First-principles data

Al4SiO8 [C2/m], (001) surface, 7.4 Å film
functional: PBE
electron affinity: 4.17 eV